DFT results

According to PBE+D3(BJ), NbPtS4 [#10] has a ⟨d⟩ from the Nb site to its 6 NNs of 2.472 Å.
At the rVV10 level, Nb4SeTe7 [Pm] shows a ⟨d⟩ from the Nb site to its 6 NNs of 2.817 Å.
At the PBEsol level, HfZrNb4N6 [#12] shows a ⟨d⟩ from the Nb site to its 6 NNs of 2.229 Å.
At the PBE+D3(BJ) level, NbPt3SSe7 [#6] shows a ⟨d⟩ from the Nb site to its 6 NNs of 2.613 Å.
At the r2SCAN+rVV10 level, MoNbS3Se [#6] shows a ⟨d⟩ from the Nb site to its 6 NNs of 2.478 Å.
According to PBE+D3(BJ), Nb4S7Se [#8] has a ⟨d⟩ from the Nb site to its 6 NNs of 2.482 Å.
At the r²SCAN level, Nb5C2N3 [#12] shows a ⟨d⟩ from the Nb site to its 6 NNs of 2.224 Å.